Calculated properties

r²SCAN gives trigonal Na₂H [P-3m1, no. 164] a D(E) averaged from about 0.4 eV below to about 0.4 eV above EF of 0.172 states/eV per atom.
WC gives orthorhombic Ru₃Ir₅ [Amm2, no. 38] a D(E) averaged from about 0.4 eV below to about 0.4 eV above EF of 1.029 states/eV per atom.
LDA gives Ge incorporated on the As sublattice (Ge(As)) in rhombohedral NaSn₂As₂ [R-3m, no. 166] (1 in 14) a D(E) averaged from about 0.4 eV below to about 0.4 eV above EF of 0.304 states/eV per atom.
GFN1-xTB (tight binding) gives Pb incorporated on the Ti sublattice (Pb(Ti)) in hexagonal TiS [P-6m2, no. 187] (1 in 18) a D(E) averaged from about 0.4 eV below to about 0.4 eV above EF of 2.500 states/eV per atom.
PBEsol predicts that Mo substituting for Al in B2 CoAl [Pm-3m] (1 in 16) (remark: doubtful) has a D(E) averaged from about 0.4 eV below to about 0.4 eV above EF of 0.586 states/eV per atom and a degree of spin polarisation around EF of 16.83 %.
PBE gives Cl incorporated on the Se sublattice (Cl(Se)) (next to 2 Hf and 1 Ti) in a sheet of ordered Hf₀.₅Ti₀.₅Se₂ (12.5% Cl) (remark: doubtful) a D(E) averaged from about 0.4 eV below to about 0.4 eV above EF of 0.365 states/eV per atom.
PBE gives the neutral Pt vacancy (V(Pt)) in tetragonal Cu₆PtGa [P4/mmm, no. 123] (32-atom cell) a D(E) averaged from about 0.4 eV below to about 0.4 eV above EF of 0.340 states/eV per atom.
PBEsol predicts that As incorporated on the Si sublattice (As(Si)) in cubic Co₃NiSi₈ [Pm-3m, no. 221] (12.5% As) has a D(E) averaged from about 0.4 eV below to about 0.4 eV above EF of 0.254 states/eV per atom.
r2SCAN+rVV10 predicts that zinc-blende FeN [F-43m, no. 216] has a D(E) averaged from about 0.4 eV below to about 0.4 eV above EF of 0.553 states/eV per atom.
LDA gives the neutral Zr vacancy (V(Zr)) (site 2 of 3) in monoclinic Zr₃PtS₄Te₄ [Pm, no. 6] (24-atom cell) a D(E) averaged from about 0.4 eV below to about 0.4 eV above EF of 0.325 states/eV per atom.
r2SCAN+rVV10 gives cubic ordered Nb₃Al₀.₅Ga₀.₅ [Pm-3, no. 200] a D(E) averaged from about 0.4 eV below to about 0.4 eV above EF of 1.166 states/eV per atom.
WC predicts that As incorporated on the Si sublattice (As(Si)) in tetragonal WGeSi [I4mm, no. 107] (1 in 9) has a D(E) averaged from about 0.4 eV below to about 0.4 eV above EF of 0.218 states/eV per atom.
optB88-vdW predicts that aurostibite (AuSb₂) has a D(E) averaged from about 0.4 eV below to about 0.4 eV above EF of 0.426 states/eV per atom.
r²SCAN predicts that a neutral Si-on-Mg antisite in BaMg2Zn2Si3 [P-4m2] (32-atom cell) has a D(E) averaged from about 0.4 eV below to about 0.4 eV above EF of 0.175 states/eV per atom.
PBE+D3(BJ) gives Cl substituting for Se (next to 1 Mo and 2 W) in TaW2MoSe8 [Pmm2] (1 in 16) (remark: doubtful: the average over energy may be far from the value at the Fermi level itself, and can even change the other way) a D(E) averaged from about 0.4 eV below to about 0.4 eV above EF of 0.314 states/eV per atom.
r²SCAN gives monoclinic ordered Pt₃Si₁.₅Ge₀.₅ [C2/m, no. 12] a D(E) averaged from about 0.4 eV below to about 0.4 eV above EF of 0.326 states/eV per atom.